With r²SCAN, we obtain for grain-boundary diffusion of Co along the Σ11 (113)[1-10] symmetric tilt boundary of fcc Cu (remark: this method missed its lab check) an energy penalty for substitutional occupancy by Co relative to its most stable state there of 0.00 eV, an energy difference between the substitutional Co–vacancy pair on Cu sites and the most stable state of Co there of 0.98 eV and a Co interstitial(cy) energy relative to the Co ground-state configuration there of 2.01 eV.